Computed values

HSE06 run on FeNiSnO4 in Imma, neutral nickel on the tin site, 28-atom simulation cell finished: density of states within about 0.4 eV of the Fermi level = 0.032 states/eV per atom, spin polarisation near the Fermi level = -99.94 %, largest spin moment on one atom = 4.043 μB
r2SCAN run on Ag14GaGe in Amm2, neutral nitrogen interstitial, 32-atom simulation cell finished: density of states within about 0.4 eV of the Fermi level = 0.261 states/eV per atom
OFR2 run on InAlBSb3 in Imm2, neutral Sb-on-Al antisite, 30-atom cell finished: density of states within about 0.4 eV of the Fermi level = 0.234 states/eV per atom
HSE06 run on L10 NiFe, germanium incorporated on the nickel sublattice, 25% Ge doping finished: density of states within about 0.4 eV of the Fermi level = 0.363 states/eV per atom, spin polarisation near the Fermi level = -37.77 %, net spin moment of the cell = 13.74 μB, largest spin moment on one atom = 3.183 μB
vdW-DF-cx run on ZrIrAs in Imm2, neutral zirconium on the arsenic site, 24-atom simulation cell finished: density of states within about 0.4 eV of the Fermi level = 0.482 states/eV per atom
HSE06 run on Zr3Ti3GaSb2 in P-62m, neutral titanium on the antimony site, 27-atom simulation cell finished: density of states within about 0.4 eV of the Fermi level = 0.472 states/eV per atom
r2SCAN run on Nb2VSi2 in P4/mbm, neutral silicon vacancy defect, 30-atom simulation cell finished: density of states within about 0.4 eV of the Fermi level = 0.582 states/eV per atom
optB88-vdW run on CaAu10Ag2 in P-1 (remark: doubtful) finished: density of states within about 0.4 eV of the Fermi level = 0.255 states/eV per atom
MS1 run on Pd3PtNi6 in Pm finished: density of states within about 0.4 eV of the Fermi level = 0.602 states/eV per atom, spin polarisation near the Fermi level = -41.51 %, largest spin moment on one atom = 1.128 μB
r2SCAN+SOC run on Pt4AuCu in P4/mmm, neutral copper vacancy defect, 24-atom simulation cell finished: density of states within about 0.4 eV of the Fermi level = 0.985 states/eV per atom
HISS run on Hf2Zr2CN in Cmmm finished: density of states within about 0.4 eV of the Fermi level = 0.353 states/eV per atom
v2-sregTM run on Nb2Rh9Zn in P4/mmm, titanium incorporated on the niobium sublattice, 25% Ti doping finished: density of states within about 0.4 eV of the Fermi level = 0.837 states/eV per atom